First-principles data

r2SCAN+rVV10 run on F-adsorbed Cu(111) (θ = 6.1 F/nm², initially adsorbate-free surface), 0.66 nm^2 surface supercell finished: mean atoms-in-molecules (AIM) charge on added F attached to 3 Cu in an fcc hollow = -0.70 e, mean F–Cu bond distance for F adsorbed in an fcc hollow and coordinated to 3 Cu = 2.050 Å
r2SCAN+rVV10 run on model native oxide of Mo: a-MoO3, 4.1 OH nm⁻², reaction O-H* + Ru(tmm)(CO)3 → O-Ru(CO)3(tmm·H)* (Ru(tmm)(CO)3 = tricarbonyl(trimethylenemethane)ruthenium) at a full inhibitor layer of (dimethylamino)trimethylsilane (bound by SiMe3(NMe2) + H* → SiC3H9* + C2H7N; 2.7 per nm²), simulation cell cross-section 1.46 nm² (remark: not checked against measurements; a higher saddle may lie on the way; a surface atom is drawn up, over an unknown barrier; an unconfirmed saddle; one patch of a glass that a learned potential made) finished: ΔE‡ relative to the separated reactants = 1.04 eV, activation energy from the adsorbed state = 1.55 eV, E_TS(inhibited) − E_TS(uninhibited), each at its best site = 0.99 eV
HISS run on interstitial chlorine in amorphous indium gallium zinc oxide (In:Ga:Zn = 1:3:2), vs. ½Cl2, Fermi level set to the CB edge, relaxed site structure for q = -1: twofold-coordinated chloride, r(Cl–Ga) = 2.40 Å and r(Cl–Zn) = 2.68 Å (remark: a learned potential made the glass; not checked against measurements; one site in one model) finished: charged-state formation energy (q = -1) = -1.42 eV
r2SCAN+rVV10 run on AsH3 adsorbed on amorphous SiO2 with 4.1 Si-CH3 per nm², coverage 0.69 per nm², intact (remark: not checked against measurements; one small patch, and a learned potential made the glass) finished: E_ad (negative values indicate attraction to the surface) = -0.30 eV
harmonic transition-state theory on rev-vdW-DF2 run on the reaction CCHCHCHCC* → CCHCCHCC* + H* on Ru(10-15) (remark: this method missed its lab check on barriers; the barrier may be far too high, as the path may not begin at the reactant's lowest pose) finished: 200 °C forward rate constant, log10(k/s⁻¹) = -0.7, 300 °C forward rate constant, log10(k/s⁻¹) = 1.8, 400 °C forward rate constant, log10(k/s⁻¹) = 3.5, common logarithm of the rate constant of the back reaction in s⁻¹ per site, at 300 °C and unit coverages = 4.6
DFT-r2SCAN run on cubic W (tungsten) (Im-3m), suspended (110)-oriented film, 1.35 nm in thickness,, thickness 6 ML, temperature 300 K, current direction [1-1-1] (remark: not checked against measurements) finished: ballistic conductance per unit width = 18.2 G₀/nm, specific ballistic conductance G_b/A = 1.05 ×10¹⁵ S/m², ballistic conductance per unit area relative to bulk = 1.26, ratio of electrical conductivity to that of the bulk for a common constant relaxation time = 1.04
r2SCAN+rVV10 run on iridium cluster (n = 4) on a bare ZrN(100) substrate, best structure from the search, no reaction with the substrate (remark: this method missed its lab check; the program warned about an electronic state) finished: energy required to detach a single atom from the cluster onto the bare surface as an isolated adatom = 1.35 eV
scalar-relativistic CCSD(T) run on an isolated pair of neutral O and Cs atoms, lowest electronic state found, relative to the separate atoms (remark: not checked against measurements) finished: two-body interaction energy at 1.1 Å separation = 42.32 eV, two-body interaction energy at 1.2 Å separation = 24.35 eV, two-body interaction energy at 1.3 Å separation = 13.55 eV, two-body interaction energy at 1.4 Å separation = 7.105 eV, two-body interaction energy at 1.5 Å separation = 3.259 eV, two-body interaction energy at 1.6 Å separation = 0.927 eV
RPBE ΔSCF on r2SCAN+rVV10 geometries run on uncovered (111) face of rhodium, C atom (in C2H5Zn; bonded to 2 H, C and Zn) of reacted ZnEt2 (split into C2H5Zn (on Rh) and C2H5 (on Rh)), coverage = 1.01/nm2 (remark: not checked against measurements; other products may be lower; a charge-transfer final state, so the main line may lie higher) finished: core-level C 1s binding-energy shift (relative to C bonded to 2 H, C and Zn in gaseous ZnEt2, after adding the adsorbate-free surface's work function) = -1.36 eV
r2SCAN+rVV10 run on Pt adatom on freestanding h-BN (monolayer) with a four-atom pore, made by removing one N and its three neighbours, with all 6 rim atoms replaced by O (remark: this method missed its lab check) finished: binding energy at the most stable site, relative to the free atom (positive = bound) = 1.04 eV, relative energy of the permeation transition state (reference: isolated atom) = -0.38 eV, adsorption energy at the most stable site relative to bulk Pt, negative if more stable than the bulk = 5.07 eV, transition-state energy for passing through the sheet, relative to bulk Pt = 5.73 eV, energy of the most strongly bound site measured from the adatom state on the pristine sheet = 0.67 eV, transition-state energy for passing through the sheet, relative to an adatom on the pristine sheet = 1.33 eV
DFT-r2SCAN run on orthorhombic NiSi (nickel monosilicide) (Pnma), suspended (010)-oriented film, 0.67 nm in thickness,, 4 atomic layers thick, top surface covered by an ordered fluorine overlayer at 3.5 atoms nm⁻² (remark: this method missed its lab check on elements' work functions) finished: average work function of the top and bottom surfaces = 5.07 eV
DFT-HSE06 run on wurtzite GaN (P63mc), Si on Ga's site next to a vacancy of Ga, charge -1, spin 1/2, about C1 symmetry, nucleus: Ga with 4 N at 1.92 to 1.96 Å, 1.92 Å from the atom with the most spin, the lower in isotropic coupling's size of 2 such finished: ⁶⁹Ga quadrupolar coupling constant C_Q = 14.4 MHz, quadrupolar asymmetry parameter η_Q = 0.22, spin density integrated over the atom's Voronoi cell = -0.005 electrons, s-orbital spin population in the atom's PAW sphere = -0.006 electrons, p-projected spin magnetization within the atom's PAW sphere = -0.012 electrons, d contribution to the site's PAW-sphere spin magnetisation = 0.009 electrons
rev-vdW-DF2 run on Sn substitutional at the S site of freestanding single-layer 1T-HfS2 (remark: depends on the cell's size; such values missed their lab check) finished: donor level (+/0) above E_v = 1.02 eV, donor level (+/0) below E_c = 0.20 eV, ε(+1/0) − E_vac = -5.50 eV
r2SCAN ΔSCF on r2SCAN+rVV10 geometries run on 4H-SiC(0001):OH (all top Si atoms singly terminated), C atom (bonded to 2 H, C and Al; one of 3 alike) of intact adsorbed AlEt3, coverage = 1.02/nm2 (remark: its lab check passed, but had no case like this; an idealized termination) finished: C 1s XPS binding energy referred to the vacuum level of the surface before adsorption and calibrated to a single measured peak = 287.57 eV, binding energy offset of the carbon 1s photoemission peak from the substrate's own peak = -0.08 eV, C 1s XPS shift due to initial-state effects, measured from the substrate's own peak = -1.59 eV, ΔBE_final(C 1s) vs. substrate peak = 1.51 eV
DD-PBE0 run on interstitial hydrogen in amorphous In2O3 (remark: a learned potential made the glass; not checked against measurements) finished: σ of the lowest one-hop proton barrier to another O over sites, charge +1 = 0.20 eV
harmonic transition-state theory on RPBE//rev-vdW-DF2 run on the reaction I2* → 2 I* on Ru/Si-terminated CsCl-type RuSi(110) (remark: no saddle, as the path falls straight to the products; a reactant or product has no intact minimum) finished: common logarithm of the rate constant of the back reaction in s⁻¹ per site, at 300 °C and unit coverages = 1.8